Calculated properties

According to DFT-LDA, FeVO3 (space group R3c) (remark: doubtful: it includes the strain energy of another functional's geometry) has a mixing enthalpy with respect to R-3c Fe2O3 and R-3c V2O3 of 39.85 meV/atom.